Simulation summary

Formula	Symmetry	System	Method	Computed band gap [eV]
rhombohedral RbYIn2F6 (rubidium yttrium indium fluoride)	R3	-	TASK	5.46
orthorhombic Nb-W-Al-Cu compound NbWAlCu	Pmm2	constrained to the NbWIrCu lattice	HSE06	0.00
orthorhombic Cd4ZnSSe4	Imm2	-	vdW-DF3-opt1	0.45
monoclinic AgKSbCl6	C2	constrained to the KAgBiCl6 lattice	r2SCAN+SOC	0.00
monoclinic gold monosulfide	C2/m	-	LDA	0.59
monoclinic Sn5GeSi3C	Cm	biaxially strained by -1.5% in the (001) plane	HSE12	0.00
cubic Ti-Cu-Al compound TiCuAl2	Fm-3m	-	HISS	0.00
orthorhombic SrPdSb (strontium palladium antimonide)	Cmcm	-	AM05	0.00
HfSn2	Cmcm	-2.25% biaxial strain in the (001) plane	optPBE-vdW	0.00
Ge2As2Te5	P-3m1	-2.4% biaxial strain in the (10-10) plane	HLE16	0.17
orthorhombic Au2InGaO4 (gold indium gallium oxide)	Pnnm	-	TM	0.00
orthorhombic SnC5Si2	Amm2	-	HSE06	0.00